First-principles data

cubic RbH(100) on top of tetragonal SnO2(100) by r2SCAN+rVV10 with HSE06 band edges -> Ev(RbH) - Ev(SnO2) 3.02 eV, Ec(RbH) - Ec(SnO2) 4.07 eV
cubic SrS(100) on top of hexagonal SrAs(10-10) by r2SCAN+rVV10 with HSE06 band edges -> Ev(SrS) - Ev(SrAs) -1.85 eV, Ec(SrS) - Ec(SrAs) 0.998 eV